Calculated properties

Q: What does r²SCAN+rVV10 give for NiSb₂(010) [Pnnm]/CoSn(202̄1) [P6/mmm]?
A: The work per unit area to separate the interface into two free surfaces is 1.56 J m⁻², the minimum interfacial distance is 2.41 Å and the work function of NiSb₂ minus that of CoSn is -0.00146 eV.

Q: What does r²SCAN+D4 give for tetradymite-type Sb₂Te₂Se (R3̄m, #166)?
A: The magnetic moment is 0.00 Bohr magnetons per atom.

Task: estimate the r²SCAN+rVV10 with HSE06 band edges result for Si₂N₂O(110) [Cmc2₁] with a CaTiO₃(100) [Pnma] overlayer.
Answer: valence band offset ΔEv (positive if lower in Si₂N₂O) -0.862 eV and conduction band offset ΔEc (positive if lower in Si₂N₂O) -3.59 eV

Task: estimate the DFT (r2SCAN) result for RuAl deposited on GaAs(001).
Answer: γ_int 1.05 J m⁻²

Q: What does r²SCAN+rVV10 give for bilayer CaHCl?
A: The energy per unit area required to separate the layers is 0.403 J m⁻², the interlayer sliding stiffness is 72.1 GPa/nm and the interlayer distance between facing atomic planes is 2.17 Å.

Task: estimate the r²SCAN+rVV10 result for Na₃AgO₂(011) [Ibam]/CuGaSe₂(101) [I4̄2d], lattice match 2.
Answer: work per unit area to separate the interface into two free surfaces 1.38 J m⁻², minimum interfacial distance 1.84 Å and potential step due to the interface dipole -2.71 eV

Task: estimate the DFT (r2SCAN) result for the Cu host with Ga solute at T = 850 K.
Answer: GB segregation free energy -0.231 eV, lowest site segregation energy ΔE_seg -0.296 eV and volume change per solute atom 2.93 Å³

Q: What does r²SCAN+rVV10 give for SrTl(110) [Pm3̄m]/GaAs(110) [F4̄3m] (remark: this method failed a lab check: work of separation)?
A: The work per unit area to separate the interface into two free surfaces is 1.31 J m⁻².

Task: estimate the r²SCAN+rVV10 with HSE06 band edges result for CoAl(110) on a rhombohedral trifluoride-structured AlF₃(101̄0) substrate.
Answer: n-type barrier height 2.63 eV

Task: estimate the hybrid DFT (HSE06) result for BaCdPF (P4/nmm, #129) (remark: or more).
Answer: maximum effective mass of holes over all directions with the HSE06 hybrid functional 50 m₀

Task: estimate the r²SCAN+rVV10 result for Ti₃AlN(100) [Pm3̄m]/CuInTe₂(001) [I4̄2d].
Answer: minimum interfacial distance 2.66 Å and potential step due to the interface dipole -0.956 eV

Task: estimate the r²SCAN+rVV10 result for P6/mmm CoSn(0001) on R-3m Ba3V2O8(0001) (remark: this method failed a lab check: work of separation).
Answer: work per unit area to separate the interface into two free surfaces 0.526 J m⁻²

Q: What does DFT (r2SCAN) give for Tc in Al at 700 K?
A: The volume change per solute atom is -6.05 Å³.

Task: estimate the r²SCAN+rVV10 result for P41212 Ti5Si4(001) on I4/mmm Ba2ZnN2(001) (remark: this method failed a lab check: work of separation).
Answer: work per unit area to separate the interface into two free surfaces 2.17 J m⁻²

Q: What does r²SCAN+rVV10 with HSE06 band edges give for Cs₂PbCl₆(110) [Fm3̄m] with a Dy₂O₃(110) [Ia3̄] overlayer (remark: 4f levels left out)?
A: The valence band offset ΔEv (positive if lower in Cs₂PbCl₆) is 1.43 eV and the conduction band offset ΔEc (positive if lower in Cs₂PbCl₆) is 4.50 eV.

Task: estimate the r²SCAN+rVV10 result for P63mc MgTe(10-10) on Pnma YF3(101).
Answer: work per unit area to separate the interface into two free surfaces 0.649 J m⁻², minimum interfacial distance 1.95 Å and potential step due to the interface dipole 1.30 eV